[LDA] Al3GaIn2SeTe5 (space group Cm): hole effective mass (harmonic mean over directions) = 0.450 m₀